B2GP-PLYP-D3(BJ)//ωB97X-D3(BJ) run on WFCl + Cl channel of gas-phase WFCl2 dissociation (remark: not checked against measurements; includes a large, rough spin-orbit shift; a ground state's spin is unsure) finished: energy required to break the bond at T = 0 K = 4.19 eV
ωB97M-V//ωB97X-D3(BJ) run on gas-phase dissociation Mo(NtBu)2F2 → Mo(NtBu)2F + F (remark: not checked against measurements) finished: energy required to break the bond at T = 0 K = 5.37 eV
r²SCAN-D4//ωB97X-D3(BJ) run on gas-phase dissociation Ti(OEt)2 → Ti(OEt) + OEt (remark: not checked against measurements; a ground state's spin is unsure; a structure keeps a stray imaginary mode) finished: energy required to break the bond at T = 0 K = 4.80 eV
ωB97M-V//ωB97X-D3(BJ) run on HCO + O channel of gas-phase O2CH dissociation, parent molecule: the neutral radical of the formato ligand (remark: not checked against measurements) finished: energy required to break the bond at T = 0 K = 4.27 eV
r²SCAN-D4//ωB97X-D3(BJ) run on the gas-phase dissociation CH2Cl → CH2 + Cl (remark: not checked against measurements) finished: energy required to break the bond at T = 0 K = 4.04 eV
CCSD(T)//ωB97X-D3(BJ) run on removal of CO from gaseous W(CO)2(NO) to leave W(CO)(NO) (remark: not checked against measurements; some of this molecule's thresholds have a large triples correction; spin-contaminated) finished: energy required to break the bond at T = 0 K = 1.83 eV
PBE0-D3(BJ)//ωB97X-D3(BJ) run on the gas-phase dissociation InH2(iPr) → InH2 + iPr (remark: not checked against measurements) finished: energy required to break the bond at T = 0 K = 2.15 eV
CCSD(T)//ωB97X-D3(BJ) run on InCl(AsH3) + Cl channel of gas-phase InCl2(AsH3) dissociation (remark: not checked against measurements) finished: energy required to break the bond at T = 0 K = 1.97 eV
B2GP-PLYP-D3(BJ)//ωB97X-D3(BJ) run on gas-phase dissociation iBu → Me2C=CH2 + H, parent molecule: isobutyl radical (remark: not checked against measurements) finished: energy required to break the bond at T = 0 K = 1.23 eV
B2GP-PLYP-D3(BJ)//ωB97X-D3(BJ) run on the gas-phase dissociation Mg(allyl)2 → Mg(allyl) + allyl (remark: not checked against measurements) finished: energy required to break the bond at T = 0 K = 2.19 eV
r²SCAN-D4//ωB97X-D3(BJ) run on gas-phase dissociation HfCp2Cl2 → HfCpCl2 + Cp (remark: not checked against measurements) finished: energy required to break the bond at T = 0 K = 3.72 eV
B2GP-PLYP-D3(BJ)//ωB97X-D3(BJ) run on HfCl2 + O channel of gas-phase HfOCl2 dissociation (remark: not checked against measurements; spin-contaminated) finished: energy required to break the bond at T = 0 K = 7.35 eV